Simulation summary

## rock-salt ScSe (001) [Fm$\bar{3}$m], 10.9 Å thin film
DFT (PBEsol) results
DOS near E$_F$ (about ±0.2 eV): 0.654 states/eV per atom

## trigonal Ni-Cu-Al compound NiCuAl (11$\bar{2}$0) [P3m1], 8.0 Å thin film
r2SCAN meta-GGA results
DOS near E$_F$ (about ±0.2 eV): 0.580 states/eV per atom

## MoTiC2 [P-6m2], (11-20) surface, 7.1 Å film
DFT (PBE) results
DOS near E$_F$ (about ±0.2 eV): 0.546 states/eV per atom

## monoclinic iron titanium sulfide (FeTi$_2$S$_4$) [C2/m], (001) surface, 15.0 Å thin film
DFT-LDA results
remark: doubtful
DOS near E$_F$ (about ±0.2 eV): 0.477 states/eV per atom

## trigonal ordered PtS$_{0.5}$SeTe$_{0.5}$ [P3m1]
PBE+D3(BJ) results
DOS near E$_F$ (about ±0.2 eV): 0.264 states/eV per atom
polycrystalline shear modulus in the Voigt-Reuss-Hill approximation: 43.53 GPa
E$_{VRH}$: 108.7 GPa
elastic constant C$_{11}$: 187.2 GPa
elastic constant C$_{12}$: 61.51 GPa
elastic constant C$_{13}$: 45.16 GPa

## trigonal SnSi$_2$Ge$_3$ [P3m1]
DFT (PBEsol) results
remark: doubtful
DOS near E$_F$ (about ±0.2 eV): 0.062 states/eV per atom

## hcp Sc (10$\bar{1}$1) [P6$_3$/mmc], 5.0 Å thin film
r2SCAN meta-GGA results
remark: doubtful: the average over energy may be far from the value at the Fermi level itself, and can even change the other way
DOS near E$_F$ (about ±0.2 eV): 1.967 states/eV per atom

## Ge2MnTe4 [R3m]
rev-vdW-DF2 results
DOS near E$_F$ (about ±0.2 eV): 0.440 states/eV per atom
DOS spin polarization near E$_F$: 25.92 %
maximum site-projected spin moment: 3.348 Bohr magnetons

## rhombohedral Ru-Ir compound RuIr [R$\bar{3}$m]
DFT (PBEsol) results
DOS near E$_F$ (about ±0.2 eV): 0.924 states/eV per atom
average band velocity magnitude at E$_F$: 6.831 10⁵ m/s

## D022 VPt3 [I4/mmm], (100) surface, 3.8 Å film
DFT (PBE) results
DOS near E$_F$ (about ±0.2 eV): 1.181 states/eV per atom
DOS spin polarization near E$_F$: 31.11 %
maximum site-projected spin moment: 0.874 Bohr magnetons

## Zr-Pt compound ZrPt, thin film exposing the (001) face, t ≈ 8 Å, outermost Pt atoms replaced with Ni
DFT (PBE) results
DOS near E$_F$ (about ±0.2 eV): 0.958 states/eV per atom

## CuZn, (110) film, about 8 Å thick
DFT (PBEsol) results
DOS near E$_F$ (about ±0.2 eV): 0.366 states/eV per atom

## tetragonal titanium niobium oxide (TiNbO$_4$) [I$\bar{4}$m2]
DFT (PBE) results
DOS near E$_F$ (about ±0.2 eV): 0.588 states/eV per atom
DOS spin polarization near E$_F$: 73.48 %
maximum site-projected spin moment: 0.460 Bohr magnetons

## tetragonal vanadium nitride (V$_2$N) [I4$_1$/amd], (110) surface, 4.2 Å thin film
DFT (PBEsol) results
DOS near E$_F$ (about ±0.2 eV): 1.169 states/eV per atom

## orthorhombic titanium vanadium silicide (TiVSi$_4$) [F222], (110) surface, 4.1 Å thin film
DFT (PBE) results
DOS near E$_F$ (about ±0.2 eV): 0.695 states/eV per atom

## niobium boride (NbB), thin film exposing the (001) face, ~8 Å thick
r2SCAN meta-GGA results
remark: doubtful
DOS near E$_F$ (about ±0.2 eV): 0.260 states/eV per atom

## β-Sn [I41/amd], (100) surface, 14.6 Å film
optB86b-vdW results
DOS near E$_F$ (about ±0.2 eV): 0.576 states/eV per atom

## trigonal zirconium niobium nitride (Zr$_2$NbN$_3$) [P$\bar{3}$m1]
DFT (PBE) results
DOS near E$_F$ (about ±0.2 eV): 0.378 states/eV per atom

## monoclinic Co-Ag-Cu compound Co$_2$AgCu (010) [Cm], 5.2 Å thin film
DFT (PBEsol) results
DOS near E$_F$ (about ±0.2 eV): 1.014 states/eV per atom
DOS spin polarization near E$_F$: -67.11 %
maximum site-projected spin moment: 1.809 Bohr magnetons

## orthorhombic ordered Hf$_{0.5}$Ti$_{0.5}$Si [Pmn2$_1$]
r2SCAN meta-GGA results
DOS near E$_F$ (about ±0.2 eV): 0.237 states/eV per atom

## trigonal Ag-In compound AgIn (11$\bar{2}$0) [P3m1], 9.4 Å thin film
rSCAN results
remark: doubtful
DOS near E$_F$ (about ±0.2 eV): 0.288 states/eV per atom

## beta-WP$_2$ (010), 5.6 Å thin film
DFT-LDA results
DOS near E$_F$ (about ±0.2 eV): 0.825 states/eV per atom

## monoclinic cobalt palladium silicide (CoPdSi$_2$) [P2$_1$], (001) surface, 9.2 Å thin film
r2SCAN meta-GGA results
DOS near E$_F$ (about ±0.2 eV): 0.546 states/eV per atom

## cubic actinium hydride (AcH$_2$) [Fm$\bar{3}$m], (111) surface, 6.7 Å thin film
DFT (PBEsol) results
remark: doubtful
DOS near E$_F$ (about ±0.2 eV): 0.598 states/eV per atom

## CaF2-type NiSi$_2$
DFT (PBE) results
DOS near E$_F$ (about ±0.2 eV): 0.292 states/eV per atom
average band velocity magnitude at E$_F$: 6.635 10⁵ m/s

## tetragonal Ge$_2$Si [I4/mmm], two-dimensional structure, 2 layers thick
r2SCAN meta-GGA results
remark: doubtful
DOS near E$_F$ (about ±0.2 eV): 0.337 states/eV per atom

## TiAl2 [Cmmm], (100) surface, 9.8 Å film
DFT-LDA results
DOS near E$_F$ (about ±0.2 eV): 0.685 states/eV per atom

## LiIr3 [Imm2], (100) surface, 8.0 Å film
DFT-LDA results
DOS near E$_F$ (about ±0.2 eV): 0.877 states/eV per atom

## orthorhombic tungsten molybdenum silicide (W$_2$MoSi$_6$) [Immm], (001) surface, 4.8 Å thin film
DFT (PBE) results
DOS near E$_F$ (about ±0.2 eV): 0.893 states/eV per atom

## trigonal Pt-Ni compound PtNi$_2$ (10$\bar{1}$1) [P$\bar{3}$m1], 8.5 Å thin film
DFT (PBE) results
DOS near E$_F$ (about ±0.2 eV): 1.555 states/eV per atom
DOS spin polarization near E$_F$: -69.16 %
maximum site-projected spin moment: 0.847 Bohr magnetons

## nickel sulfide (Ni$_3$S$_2$), thin film exposing the (10$\bar{1}$1) face, t ≈ 12 Å, outermost Ni atoms replaced with Al
r²SCAN+rVV10 results
DOS near E$_F$ (about ±0.2 eV): 0.510 states/eV per atom

## hexagonal zirconium molybdenum nitride (ZrMoN$_2$) [P$\bar{6}$m2], (11$\bar{2}$0) surface, 6.0 Å thin film
DFT (PBE) results
DOS near E$_F$ (about ±0.2 eV): 0.917 states/eV per atom